5-layer stack of WS2 in AbA CaC BcB AbA BaB stacking, sites lettered from the bottom, anions in capitals
functional: r2SCAN+rVV10
remark: not checked against measurements
VBM at Γ relative to the vacuum level above: -5.244 eV
projected weight of the highest-energy valence band state on layer 1 from the bottom: 15 %
projected weight of the highest-energy valence band state on layer 2 from the bottom: 42 %
projected weight of the highest-energy valence band state on layer 3 from the bottom: 31 %
projected weight of the highest-energy valence band state on layer 4 from the bottom: 10 %
projected weight of the highest-energy valence band state on layer 5 from the bottom: 1 %

rhombohedral-stacked WSe₂ bilayer in the AbA BcB configuration, at -1% biaxial strain, sites lettered from the bottom, anions in capitals
functional: rev-vdW-DF2
remark: not checked against measurements
Ev vs. top-surface vacuum level: -5.282 eV
CBM vs. vacuum (top surface): -3.926 eV

antiparallel bilayer of GaSe in AbbA CbbC stacking, sites lettered from the bottom, anions in capitals
functional: optB86b-vdW
remark: not checked against measurements
Ev vs. top-surface vacuum level: -5.626 eV
CBM vs. vacuum (top surface): -4.185 eV

4-layer-thick MoS₂ nanosheet with an AbA BcB CaC AcA stacking pattern, sites lettered from the bottom, anions in capitals
functional: r2SCAN+rVV10
remark: not checked against measurements
VBM at Γ relative to the vacuum level above: -5.572 eV
projected weight of the highest-energy valence band state on layer 1 from the bottom: 6 %
projected weight of the highest-energy valence band state on layer 2 from the bottom: 34 %
projected weight of the highest-energy valence band state on layer 3 from the bottom: 47 %
projected weight of the highest-energy valence band state on layer 4 from the bottom: 13 %
K-valley conduction band edge Ec relative to the vacuum level on the upper side: -4.495 eV

AbA BaB AcA CaC stacking configuration of 4-layer MoSe₂, sites lettered from the bottom, anions in capitals
functional: DFT-LDA
remark: not checked against measurements
Ev vs. top-surface vacuum level: -5.226 eV
CBM vs. vacuum (top surface): -4.391 eV

ML GeS (structure type: SnS), at -2% strain along the armchair axis with the other axis held, relaxed from a polar start
functional: PBEsol with spin-orbit coupling
remark: not checked against measurements
valence band maximum relative to the vacuum above (at 0.75 of the way from Γ to X): -4.469 eV
CB edge position (0.80 of the way from the zone centre to Y) vs. top vacuum level: -3.338 eV

5-layer stack of BN in Ab Ba Ac Cb Bc stacking, sites lettered from the bottom, anions in capitals
functional: HSE06 on r2SCAN+rVV10 geometries
remark: not checked against measurements
highest valence-band energy minus the top-side vacuum energy, at 0.95 of the way from the Γ point to the K point: -6.389 eV
projected weight of the highest-energy valence band state on layer 1 from the bottom: 61 %
projected weight of the highest-energy valence band state on layer 2 from the bottom: 38 %
projected weight of the highest-energy valence band state on layer 3 from the bottom: 1 %
projected weight of the highest-energy valence band state on layer 4 from the bottom: 0.00 %
projected weight of the highest-energy valence band state on layer 5 from the bottom: 0.00 %

antiparallel bilayer of H-MoTe2 in AbA BaB stacking, sites lettered from the bottom, anions in capitals
functional: HSE06 on r2SCAN+rVV10 geometries
remark: not checked against measurements
valence-band maximum (VBM) at K vs. vacuum above the slab: -5.166 eV
projected weight of the highest-energy valence band state on layer 1 from the bottom: 50 %
projected weight of the highest-energy valence band state on layer 2 from the bottom: 50 %
CB edge position (0.60 of the way from the zone centre to K) vs. top vacuum level: -3.712 eV
layer-projected weight of the conduction band minimum (CBM) on layer 1 from the bottom: 50 %
layer-projected weight of the conduction band minimum (CBM) on layer 2 from the bottom: 50 %